Computed values

compound	space group	case	method	shear modulus [GPa]	Young's modulus [GPa]
LuS2	P21/c	-	PBE	46	117
rhombohedral K2Sn2O3	R-3m	-	r2SCAN	24	59
La3TiVN6	I4mm	no spin	PBE	68	177
Cs2VAl2As4	P42/mcm	-	r2SCAN+rVV10	22.7	55.5
Ta3Ni4Ru2Ga3	I4/mmm	-	r2SCAN	60	166
BeCo2O4	Fd-3m	-	r2SCAN	145.2	364
Pb6Mg2Ge11O30	P3	-	r2SCAN+rVV10	42	102
BaHgPb	P-3m1	-	r2SCAN	13	35